Simulation summary

r2SCAN+rVV10 run on SnSb₇ (Pm, No. 6) finished: DOS at the Fermi level (SOC included) = 0.26 per eV per atom
DFT-r2SCAN run on YMg4Pt15 (P4/mmm) finished: DOS at the Fermi level (SOC included) = 0.95 per eV per atom, atomization energy per atom with SOC = 5.08 eV/atom
DFT-r2SCAN run on PaPu₄O₁₀ (I4/m, No. 87) finished: DOS at the Fermi level (SOC included) = 0.48 per eV per atom
DFT-r2SCAN run on Pd₄PtInGe (P4/mmm, No. 123) finished: DOS at the Fermi level (SOC included) = 0.30 per eV per atom
DFT-r2SCAN run on BiSc₈S₄ (I4/m, No. 87) finished: DOS at the Fermi level (SOC included) = 0.50 per eV per atom
DFT-r2SCAN run on Pt₇AlSi₂ (I4/mmm, No. 139) finished: DOS at the Fermi level (SOC included) = 0.37 per eV per atom, atomization energy per atom with SOC = 5.61 eV/atom
DFT-r2SCAN run on MgHf₅Co₆ (Immm, No. 71) finished: DOS at the Fermi level (SOC included) = 0.31 per eV per atom, atomization energy per atom with SOC = 5.32 eV/atom
r2SCAN+rVV10 run on Ho6RhBi2 (P-62m) (remark: 4f levels left out) finished: DOS at the Fermi level (SOC included) = 0.51 per eV per atom
DFT-r2SCAN run on CoInSb (F-43m) finished: DOS at the Fermi level (SOC included) = 0.57 per eV per atom
DFT-r2SCAN run on ScHf₄Se₈ (R3̄m, No. 166) finished: DOS at the Fermi level (SOC included) = 0.35 per eV per atom
DFT-r2SCAN run on Sr₂Pt₄Ga₃Sn (P4̄m2, No. 115) finished: DOS at the Fermi level (SOC included) = 0.49 per eV per atom
DFT-r2SCAN run on Sc₃TaN₄ (Cmmm, No. 65) finished: DOS at the Fermi level (SOC included) = 0.21 per eV per atom, atomization energy per atom with SOC = 6.83 eV/atom
DFT-r2SCAN run on Pd₁₃Sb₂ (P1̄, No. 2) finished: DOS at the Fermi level (SOC included) = 0.57 per eV per atom
DFT-r2SCAN run on TiPdSb (P6̄2m, No. 189) finished: DOS at the Fermi level (SOC included) = 0.12 per eV per atom
DFT-r2SCAN run on La2Au3Si3 (Pmmn) finished: DOS at the Fermi level (SOC included) = 0.39 per eV per atom
DFT-r2SCAN run on VCr₂PtN (P4/mmm, No. 123) finished: DOS at the Fermi level (SOC included) = 0.54 per eV per atom, atomization energy per atom with SOC = 4.96 eV/atom
DFT-r2SCAN run on Ce2TaMoN6 (P21/c) finished: DOS at the Fermi level (SOC included) = 0.44 per eV per atom
DFT-r2SCAN run on Sr₄PtAg₃ (Pmm2, No. 25) finished: DOS at the Fermi level (SOC included) = 0.50 per eV per atom
DFT-r2SCAN run on InZrTe (I4/mmm, No. 139) finished: DOS at the Fermi level (SOC included) = 0.43 per eV per atom
DFT-r2SCAN run on AcScAu2Ge2 (P-3m1) finished: DOS at the Fermi level (SOC included) = 0.25 per eV per atom
DFT-r2SCAN run on AcPdSbH (P3m1, No. 156) finished: DOS at the Fermi level (SOC included) = 0.24 per eV per atom
DFT-r2SCAN run on La8RhIr3Au4 (R-3m) finished: DOS at the Fermi level (SOC included) = 0.39 per eV per atom
DFT-r2SCAN run on Tm₅Si₂Sb₂ (Cmce, No. 64) finished: DOS at the Fermi level (SOC included) = 0.59 per eV per atom
DFT-r2SCAN run on Ti₃IrTe₆ (R3̄, No. 148) finished: DOS at the Fermi level (SOC included) = 0.51 per eV per atom
r2SCAN+rVV10 run on Na₂PtBr₅ (Cmcm, No. 63) finished: DOS at the Fermi level (SOC included) = 0.07 per eV per atom
DFT-r2SCAN run on Ni3Pt (Pmmn) finished: DOS at the Fermi level (SOC included) = 1.21 per eV per atom, atomization energy per atom with SOC = 4.76 eV/atom
DFT-r2SCAN run on Mg2Pd4BiSb (R-3m) finished: DOS at the Fermi level (SOC included) = 0.33 per eV per atom
DFT-r2SCAN run on YHfPt (Pnma, No. 62) finished: DOS at the Fermi level (SOC included) = 0.65 per eV per atom, atomization energy per atom with SOC = 6.07 eV/atom
DFT-r2SCAN run on Mg₄IrCu (I422, No. 97) finished: DOS at the Fermi level (SOC included) = 0.19 per eV per atom, atomization energy per atom with SOC = 3.13 eV/atom
r2SCAN+rVV10 run on AuSnGeAs (R3m, No. 160) finished: DOS at the Fermi level (SOC included) = 0.33 per eV per atom
DFT-r2SCAN run on La4Ir3Pd (Pmm2) finished: DOS at the Fermi level (SOC included) = 0.38 per eV per atom
DFT-r2SCAN run on Sr₂Au₃Ga₄Sb (P4̄m2, No. 115) finished: DOS at the Fermi level (SOC included) = 0.32 per eV per atom